Calculated properties

Task: estimate the HSE06 ΔSCF on r2SCAN geometries result for a Zn atom (neighbours O at 1.99, 2.00 and 2.00 Å; H at 1.74 Å; nearest metal Zn at 2.91 Å; 1.74 Å from the defect) at an O vacancy holding one H (charge +1; as H on metal; the missing O was bonded to 2 In and 2 Zn; nearest metals Zn at 1.9 Å, In at 2.1 Å, In at 2.2 Å, Zn at 2.7 Å and Zn at 3.4 Å) in In-Zn-O in the amorphous phase (In:Zn at. ratio 1:2) (remark: not checked against measurements; a learned potential made the glass; includes a lasting rearrangement of the glass; without the cell's charged background, about 0.2 eV higher per unit of positive charge).
Answer: Zn 2p BE shift vs. mean Zn BE of the defect-free film 0.22 eV

Task: estimate the LAK ΔSCF on r2SCAN geometries result for a Zn atom (neighbours O at 1.97, 2.01 and 2.01 Å; H at 1.65 Å; nearest metal Zn at 2.57 Å; 1.65 Å from the defect) at an O vacancy holding one H (charge +1; as H on metal; the missing O was bonded to 1 In and 2 Zn; nearest metals Zn at 1.7 Å, Zn at 1.7 Å, Zn at 2.8 Å, In at 3.0 Å and In at 3.3 Å) in amorphous In-Ga-Zn oxide (In:Ga:Zn = 1:1:4) (remark: not checked against measurements; a learned potential made the glass; includes a lasting rearrangement of the glass; without the cell's charged background, about 0.2 eV higher per unit of positive charge).
Answer: Zn 2p BE shift vs. mean Zn BE of the defect-free film 0.22 eV

Task: estimate the r2SCAN ΔSCF result for a Zn atom (with a share of the trapped electrons; neighbours O at 1.94, 2.00 and 2.09 Å; nearest metal Ga at 2.40 Å; 4.02 Å from the defect) at interstitial H (charge -1; as a hydroxyl; nearest metals Zn at 2.2 Å, Zn at 2.4 Å, Zn at 2.5 Å, Zn at 2.6 Å and Zn at 2.7 Å) in Ga-Zn-O in the amorphous phase (Ga:Zn at. ratio 1:2) (remark: not checked against measurements; a learned potential made the glass; metals trap two of the electrons, and in HSE06 such forms are almost never as stable as charge +1; includes a lasting rearrangement of the glass; without the cell's charged background, about 0.2 eV higher per unit of positive charge).
Answer: Zn 2p BE shift vs. mean Zn BE of the defect-free film -0.44 eV

Task: estimate the LAK ΔSCF on r2SCAN geometries result for a Zn atom (neighbours O at 1.94, 1.95 and 1.98 Å; H at 1.64 Å; nearest metal Zn at 2.59 Å; 1.64 Å from the defect) at interstitial H (charge -1; as H on metal; nearest metals Zn at 1.6 Å, Zn at 1.7 Å, Zn at 2.4 Å, Zn at 2.4 Å and Zn at 3.0 Å) in Ga-Zn-O in the amorphous phase (Ga:Zn at. ratio 1:5) (remark: not checked against measurements; a learned potential made the glass; usually not the lowest form at this charge; without the cell's charged background, about 0.2 eV higher per unit of positive charge).
Answer: Zn 2p BE shift vs. mean Zn BE of the defect-free film 0.10 eV

Task: estimate the HSE06 ΔSCF on r2SCAN geometries result for the metal atom (of those within 4 Å) whose 1s level changes most at interstitial H (charge +1) in Ga-Zn-O in the amorphous phase (Ga:Zn at. ratio 1:1) (remark: not checked against measurements; a learned potential made the glass; without the cell's charged background, about 0.2 eV higher per unit of positive charge; some sites include a lasting rearrangement of the glass).
Answer: min. ΔBE(Zn 2p) (14 Zn sites, vs. mean Zn BE of the defect-free film) -0.21 eV and XPS binding-energy shift of Zn 2p from the zinc average in the defect-free film (highest value among 14 sites where the probed atom is Zn) 0.94 eV